First-principles data

the reaction CH3CH2I* → CH3CHI* + H* on Ir(111) precovered with 7.8 CO per nm², 1.03 nm² cell by optB88-vdW//rev-vdW-DF2 (remark: not checked against measurements; the layer rearranges into a higher form than its reference, and a lower one may exist; an adsorbed state may be short-lived) → reaction energy (each species adsorbed separately) 0.57 eV
otherwise clean Si(111)-2×2 with adatoms, reaction Br* + H* → HBr(g) (recombinative desorption) at an adatom and the nearest rest atom (Ge-Br and Ge-H), simulation cell of area 1.54 nm² by HSE06-D3(BJ)//r2SCAN+rVV10 (remark: not checked against measurements) → reaction energy (to the separated products) 1.94 eV
the reaction Zr(CH3O)* → Zr* + CH3O* on Al-terminated D023-ZrAl3(110) by RPBE//rev-vdW-DF2 (remark: this method puts whole depositions too far uphill) → reaction energy (each species adsorbed separately) 0.72 eV
the reaction AlH(CH3)2* → Al(CH3)2* + H* on Al-terminated RuAl(100) precovered with 2.5 Me-amd per nm², 1.61 nm² cell, Me-amd: N,N'-dimethylacetamidinate by RPBE//rev-vdW-DF2 (remark: this method puts whole depositions too far uphill) → reaction energy (each species adsorbed separately) 0.67 eV
reaction AlH(EtCp)* → AlH* + (EtCp)* on Al-terminated NiAl(100) by optB88-vdW//rev-vdW-DF2 (remark: this method puts whole depositions too far uphill; an adsorbate's ring lies on the surface, and has nearly left its metal) → reaction energy (each species adsorbed separately) -0.77 eV
otherwise H-saturated Ge(001)(2×1), reaction PH2* + H* → PH* + H2(g) (elimination from an adsorbed fragment; the group's H leaves with the other site's H) at neighbouring atoms of two dimers in one row (Ge-PH2 and Ge-H), surface supercell of 2.56 nm² by HSE06-D3(BJ)//r2SCAN+rVV10 (remark: not checked against measurements) → reaction energy (to the separated products, at the best site found) 1.44 eV
N2O* dissociation to NO* and N* on Rh(111) with 1.9 preadsorbed methylcyclopentadienyl groups per nm², A = 1.57 nm² by optB88-vdW//rev-vdW-DF2 (remark: not checked against measurements) → reaction energy (each species adsorbed separately) -1.65 eV
the reaction cyclo[C(CH)CCHCHCH]* → cyclo[C(CH)CCCHCH]* + H* on Al-terminated Ni2Al3(10-11) by optB88-vdW//rev-vdW-DF2 (remark: not checked against measurements) → reaction energy (each species adsorbed separately) 0.00 eV
MoSi2(110) surface step SiF2I2(a) → SiF2I(a) + I(a) (tetragonal phase, Mo/Si-terminated) by rev-vdW-DF2 (remark: not checked against measurements) → reaction energy (each species adsorbed separately) -0.97 eV